DFT results

compound, space group, case, theory, remark, result
monoclinic Ga3YLa2N6, C2, -, DFT (PBEsol), -, conduction-band effective mass 0.73 m₀
tetragonal Al2Ni2PtCo, P4mm, "(110) surface plane, 8.0 Å film", HSE06 hybrid DFT, doubtful, workfunction 4.83 eV
Cr2Pd9Sb, P4/mmm, "neutral C interstitial, 24-atom cell", AM05, -, electronic density of states near the Fermi level (within about 0.4 eV) 0.828 states/eV per atom; spin polarisation of the electronic states near the Fermi level 54.53 %; total spin moment ms of the cell 13.6 Bohr magnetons; maximum site-projected spin moment 3.185 Bohr magnetons
Ti3Co2Cu, P-3m1, "(10-10) surface, 7.2 Å film", DFT (PBEsol), -, specific surface energy 2.31 J m⁻²
MgAl2GeN4, Pm, "neutral Ge interstitial, 32-atom cell, from the pure elements", r2SCAN+D3(BJ)-ATM, -, defect formation energy 8.58 eV
rhombohedral GaCuAu2Sc4, R-3m, "(11-20) surface plane, 4.7 Å film", DFT (PBEsol), -, workfunction 3.74 eV
tetragonal Pt2LaMg2, P4/mmm, "neutral V_Mg, 30-atom cell, from the pure elements", r2SCAN meta-GGA, -, defect formation energy 1.54 eV
tetragonal Zn3NiZr4, P4/mmm, -, DFT (PBEsol), -, volume 17.3 Å^3/atom